{"compound": "Ti2Co6B", "space_group": "Fm-3m, no. 225", "system": "(111) slab, 12.5 Å film", "method": "PBEsol+DMFT", "largest lasting moment of a d shell in the paramagnet [μB]": 0.478, "largest instantaneous moment of a d shell [μB]": 1.613, "mass enhancement of the quasiparticles": 1.716}
{"compound": "Zr5Ta3C4", "space_group": "Cm, no. 8", "method": "DFT-PBEsol", "remark": "doubtful: the cell and its end members may not have kept one structure", "energy of mixing from Ta2C and Zr2C in the P-3m1 structure [meV/atom]": 32.00}
{"compound": "Ca2AgCu4Ga3", "space_group": "C222, no. 21", "method": "DFT-r2SCAN", "density of states within about 0.4 eV of the Fermi level [states/eV per atom]": 0.416}
{"compound": "K2NiF4-type Cs2AgF4", "space_group": "I4/mmm, no. 139", "measured": "Cs2AgF4 (phase not stated): optical gap 2.2 eV (optical absorption)", "method": "r2SCAN+SOC", "calculated band gap [eV]": 0.00}